Simulation summary

As substituting for Ge (site 1 of 3) in La2Ni3AlGe4 (C222) (1 in 12) was studied in HSE06, where its substitutional energy equals -0.38 eV.
Within PET-MAD-S 1.6 (machine-learned potential), a neutral S vacancy (site 4 of 4) in Ti3S4Se2 (P3m1) (36-atom cell, from the pure elements) (remark: doubtful: it includes the strain energy of another functional's geometry) is found to have a formation enthalpy of 2.61 eV.
Within HSE12s, Hf6Zn4InPb (I4/mmm) is found to have a DOS near EF (about ±0.4 eV) of 0.609 states/eV per atom and a ΔH_mix relative to Hf3Zn2In (P4/mmm) and Hf3Zn2Pb (P4/mmm) of -2.196 meV per atom.
Ba3Zn4Ga2 (C2/m) was studied in GGA-PBEsol, where its bulk elastic modulus equals 36 GPa.
A neutral As-on-Ga antisite (AsGa) (site 4 of 4) in ordered In0.2Ga0.8As0.2Sb0.8 (Cm) (30-atom cell) was studied in HSE06 (remark: doubtful: the k-points may have missed a band edge, or a crossing of bands), where its calculated max. energy gap near EF equals 0.749 eV and its calculated gap between the highest occupied and lowest unoccupied levels equals 0.749 eV.
Within GGA-PBEsol, Po replacing Te (PoTe) in a sheet of TeSe2 (1 in 12) (remark: doubtful) is found to have an ionisation energy of 5.31 eV.
Al2Si2SO5 (Cm) was studied in HSE06, where its bulk elastic modulus equals 143 GPa.
Within HSE06, the (11-20) surface of LiBeAs (P63mc) (3.8 Å film) is found to have a calculated Eg (direct) of 1.742 eV.
K2FeRuO6 (R3m) was studied in GGA-PBEsol, where its magnetic moment per atom equals 0.13 μB per atom.
Within GGA-PBEsol, Hf5Co4Pd (P4/mmm) (remark: without LO-TO splitting) is found to have a highest Γ-point phonon frequency of 178 cm-1.
Within mBEEF, Ni5Cu6 (C2/m) is found to have a calculated band gap Eg of 0.00 eV.
Within r²SCAN, a neutral Al-on-Cu antisite (AlCu) in IrCu2Al3 (P4/mmm) (24-atom cell) is found to have an average outward breathing displacement of the defect's nearest neighbours of 0.024 Å and a largest atomic shift in the host crystal of 0.202 Å.